CH3C(C)CHC(CH)CH3* + O* -> CH3C(C)CHC(C)CH3* + OH* on Ru (0001)
functional: rev-vdW-DF2
dTS(C-H), breaking bond: 1.47 Å
dTS(H-O), forming bond: 1.29 Å
imaginary frequency of the transition state (magnitude, rigid slab): 1583 cm^-1
q_Bader(ads) at the TS: -1.57 e
ZPE(TS) − ZPE(reactant state): -0.13 eV

the reaction Ir(CH2CHCH2)(CO)3* + O* → Ir(CH2CHCH)(CO)3* + OH* on Ir(211)
functional: rev-vdW-DF2
remark: the barrier may be far too high, as the path may not begin at the reactant's lowest pose; further bonds break past the saddle
dTS(C-H), breaking bond: 1.50 Å
dTS(H-O), forming bond: 1.18 Å
imaginary frequency of the transition state (magnitude, rigid slab): 1456 cm^-1
q_Bader(ads) at the TS: -1.27 e
ZPE(TS) − ZPE(reactant state): -0.16 eV

reaction Ti(Cp)* → Ti(cyclo[CCHCHCHCH])* + H* on Al-terminated Al3Ti(110)
functional: rev-vdW-DF2
dTS(C-H), breaking bond: 1.62 Å
imaginary frequency of the transition state (magnitude, rigid slab): 1203 cm^-1
q_Bader(ads) at the TS: -0.53 e
ZPE(TS) − ZPE(reactant state): -0.20 eV

CH2CHCHCH2* + O* -> CH2CHCCH2* + OH* on Rh (211)
functional: rev-vdW-DF2
dTS(C-H), breaking bond: 1.39 Å
dTS(H-O), forming bond: 1.21 Å
imaginary frequency of the transition state (magnitude, rigid slab): 1347 cm^-1
q_Bader(ads) at the TS: -0.86 e
ZPE(TS) − ZPE(reactant state): -0.18 eV

H loss from CH3CCH* to give CH3CC* and H* on the Si-terminated (10-11) facet of hexagonal-phase MoSi2
functional: rev-vdW-DF2
remark: a much lower path may exist
dTS(C-H), breaking bond: 1.63 Å
imaginary frequency of the transition state (magnitude, rigid slab): 814 cm^-1
q_Bader(ads) at the TS: -1.96 e
ZPE(TS) − ZPE(reactant state): -0.18 eV

reaction Mo(CH2CHCH2)Cp(CO)2* + O* → Mo(cyclo[CCHCHCHCH])(CH2CHCH2)(CO)2* + OH* on Mo(321)
functional: rev-vdW-DF2
remark: the barrier may be far too high, as the path may not begin at the reactant's lowest pose
dTS(C-H), breaking bond: 1.71 Å
dTS(H-O), forming bond: 1.07 Å
imaginary frequency of the transition state (magnitude, rigid slab): 313 cm^-1
q_Bader(ads) at the TS: -3.87 e
ZPE(TS) − ZPE(reactant state): -0.07 eV

CH3C(O)CHC(CH2)O* + O* -> CH2C(O)CHC(CH2)O* + OH* on Pt (111)
functional: rev-vdW-DF2
remark: the barrier may be too low, as DFT didn't follow the whole path
dTS(C-H), breaking bond: 1.59 Å
dTS(H-O), forming bond: 1.10 Å
imaginary frequency of the transition state (magnitude, rigid slab): 297 cm^-1
q_Bader(ads) at the TS: -1.02 e
ZPE(TS) − ZPE(reactant state): -0.12 eV

the reaction HCHO* → HCO* + H* on Mo/N-terminated β-Mo2N(001)
functional: rev-vdW-DF2
dTS(C-H), breaking bond: 1.72 Å
imaginary frequency of the transition state (magnitude, rigid slab): 695 cm^-1
q_Bader(ads) at the TS: -1.12 e
ZPE(TS) − ZPE(reactant state): -0.11 eV

reaction Ni(tmeda)(C2H5)Cl* → Ni(tmeda)(C2H4)Cl* + H* on Al/Ni-terminated NiAl(110), tmeda: tetramethylethylenediamine
functional: rev-vdW-DF2
dTS(C-H), breaking bond: 1.62 Å
imaginary frequency of the transition state (magnitude, rigid slab): 982 cm^-1
q_Bader(ads) at the TS: -0.29 e
ZPE(TS) − ZPE(reactant state): -0.16 eV

the reaction CH4* → CH3* + H* on Al-terminated θ-CuAl2(001)
functional: rev-vdW-DF2
dTS(C-H), breaking bond: 1.48 Å
imaginary frequency of the transition state (magnitude, rigid slab): 1366 cm^-1
q_Bader(ads) at the TS: -0.83 e
ZPE(TS) − ZPE(reactant state): -0.14 eV

hydrogen atom transfer from adsorbed 1,3-cyclohexadiene to the W(110) surface to leave the adsorbed CH2CHCHCHCHCH ring, chd: 1,3-cyclohexadiene
functional: rev-vdW-DF2
dTS(C-H), breaking bond: 1.48 Å
imaginary frequency of the transition state (magnitude, rigid slab): 862 cm^-1
q_Bader(ads) at the TS: -1.03 e
ZPE(TS) − ZPE(reactant state): -0.10 eV

dissociation of adsorbed CH3C(CH3)NC into adsorbed CH3C(CH2)NC and H on Ni/Si-terminated NiSi(111) at a preadsorbed Si coverage of 13.0 nm⁻², 1.16 nm² surface supercell
functional: rev-vdW-DF2
dTS(C-H), breaking bond: 1.59 Å
imaginary frequency of the transition state (magnitude, rigid slab): 985 cm^-1
q_Bader(ads) at the TS: -2.41 e
ZPE(TS) − ZPE(reactant state): -0.16 eV